Computed values

Q: What does detailed balance with unit sticking on r²SCAN+rVV10//rev-vdW-DF2 give for SiH₃F on Ni-terminated delta-Ni₂Si(100) (axes b < a < c) (remark: the same calculation in rev-vdW-DF2 missed its lab check on binding energies)?
A: The log10 of the desorption rate constant in s⁻¹ (200 °C) is -6.0, the log10 of the desorption rate constant in s⁻¹ (300 °C) is -2.1 and the log10 of the desorption rate constant in s⁻¹ (400 °C) is 0.6.

Task: estimate the detailed balance with unit sticking on optB88-vdW//rev-vdW-DF2 result for cyclo[CH2CH2CH2CH2CHCH] adsorbed on Ru(0001) (remark: the same calculation in rev-vdW-DF2 missed its lab check on binding energies).
Answer: log10 of the desorption rate constant in s⁻¹ (200 °C) 2.6, log10 of the desorption rate constant in s⁻¹ (300 °C) 5.1 and log10 of the desorption rate constant in s⁻¹ (400 °C) 6.9

Q: What does detailed balance with unit sticking on optB88-vdW//rev-vdW-DF2 give for HF* on Mo(111) (remark: the same calculation in rev-vdW-DF2 missed its lab check on binding energies)?
A: The log10 of the desorption rate constant in s⁻¹ (200 °C) is 9.0, the log10 of the desorption rate constant in s⁻¹ (300 °C) is 9.9 and the log10 of the desorption rate constant in s⁻¹ (400 °C) is 10.6.

Q: What does detailed balance with unit sticking on rev-vdW-DF2 give for CH₃C(O)CHCO* on Cu(111) (remark: this method missed its lab check on binding energies)?
A: The log10 of the desorption rate constant in s⁻¹ (200 °C) is 8.7, the log10 of the desorption rate constant in s⁻¹ (300 °C) is 10.3 and the log10 of the desorption rate constant in s⁻¹ (400 °C) is 11.4.

Q: What does detailed balance with unit sticking on rev-vdW-DF2 give for SiCl₃OCH(CH₃)₂ adsorbed on the Si/Ti-terminated Ti₅Si₃(0001) surface (remark: this method missed its lab check on binding energies; the program warned about an electronic state; some starts fell apart, so it may be short-lived)?
A: The log10 of the desorption rate constant in s⁻¹ (200 °C) is -8.8, the log10 of the desorption rate constant in s⁻¹ (300 °C) is -4.2 and the log10 of the desorption rate constant in s⁻¹ (400 °C) is -1.0.

Q: What does detailed balance with unit sticking on optB88-vdW//rev-vdW-DF2 give for Si₂H₆ adsorbed at the Si-terminated (011) face of MnP-structured RhSi, with axes b < a < c (remark: the same calculation in rev-vdW-DF2 missed its lab check on binding energies; some starts fell apart, so it may be short-lived)?
A: The log10 of the desorption rate constant in s⁻¹ (200 °C) is 9.3, the log10 of the desorption rate constant in s⁻¹ (300 °C) is 10.7 and the log10 of the desorption rate constant in s⁻¹ (400 °C) is 11.6.

Task: estimate the detailed balance with unit sticking on rev-vdW-DF2 result for the C(CH₂CH₃)CH₂CH₂CH₂CH ring adsorbed on Al/Co-terminated CoAl(110) (remark: this method missed its lab check on binding energies).
Answer: log10 of the desorption rate constant in s⁻¹ (200 °C) 6.5, log10 of the desorption rate constant in s⁻¹ (300 °C) 8.5 and log10 of the desorption rate constant in s⁻¹ (400 °C) 9.9

Task: estimate the detailed balance with unit sticking on optB88-vdW//rev-vdW-DF2 result for Co(CO)₃(NO)* on Co(0001) (remark: the same calculation in rev-vdW-DF2 missed its lab check on binding energies; a ligand is bound by another atom than usual; some starts fell apart, so it may be short-lived).
Answer: log10 of the desorption rate constant in s⁻¹ (200 °C) -9.7, log10 of the desorption rate constant in s⁻¹ (300 °C) -4.6 and log10 of the desorption rate constant in s⁻¹ (400 °C) -1.1